Simulation summary

crystal, space group, functional, calculated bandgap energy [eV]
Sc4O, Pm-3m, r²SCAN, 0.00
KTiI3, P1, HSE06, 2.24
Ni2RuRh2, P-3m1, r²SCAN, 0.00
Hf4TiN4, I4/m, HSE06, 0.00